With PET-OMat-S (machine-learned potential), we obtain for a V_Ge^0 center in Hf2GeAs3 (space group P-4m2) (24-atom cell, from the pure elements) a defect formation energy of 0.34 eV.
Calculations on a V_Ge^0 center (site 12 of 13) in SnGe13 (space group R3m) (42-atom cell, Sn-rich) with LDA (remark: doubtful: it includes the strain energy of another functional's geometry) yield a defect formation energy of 2.47 eV.
With SevenNet-l3i5 (machine-learned potential), we obtain for a Sc_Mn^0 center in Fe2MnScC (space group P4/mmm) (40-atom cell, from the pure elements) a defect formation energy of 0.37 eV.
With HSE, we obtain for a N_i^0 center in InTi4SbN2 (space group P-6m2) (32-atom cell, from the pure elements) (remark: doubtful: it includes the strain energy of another functional's geometry) a defect formation energy of 0.14 eV.
Calculations on a neutral Si interstitial in Au5SiSb (space group P4/mmm) (28-atom cell, from the pure elements) with r²SCAN (remark: doubtful: it includes the strain energy of another functional's geometry) yield a defect formation energy of 2.21 eV.
Calculations on a neutral S vacancy (site 1 of 8) in Ti2SnPtS8 (space group P3m1) (36-atom cell, from the pure elements) with LDA (remark: doubtful: it includes the strain energy of another functional's geometry) yield a defect formation energy of 2.08 eV.
With PET-OMat-S (machine-learned potential), we obtain for a neutral S vacancy (site 1 of 3) in Ba2SiS4 (space group P21/m) (28-atom cell, from the pure elements) a defect formation energy of 2.87 eV.
With PET-MAD-S 1.6 (machine-learned potential), we obtain for a Sn_Sb^0 center (site 2 of 4) in SnIn3Au4Sb4 (space group Cm) (36-atom cell, from the pure elements) a defect formation energy of -0.32 eV.
With PET-OMat-S (machine-learned potential), we obtain for a neutral H interstitial in ZnSn2 (space group Fm-3m) (24-atom cell, Sn-rich) a defect formation energy of 1.00 eV.
With r²SCAN, we obtain for a neutral Sb interstitial in TlSbO3 (space group R-3) (30-atom cell, from the pure elements) a defect formation energy of 2.75 eV.
With r2SCAN+SOC, we obtain for a V_Al^0 center (site 2 of 2) in Al3Ru6TaTi2 (space group P-3m1) (36-atom cell, from the pure elements) a defect formation energy of 5.23 eV.
Calculations on a Ga_Mn^0 center in GaZnMn2 (space group P4/mmm) (32-atom cell, from the pure elements) with r²SCAN yield a defect formation energy of 0.44 eV.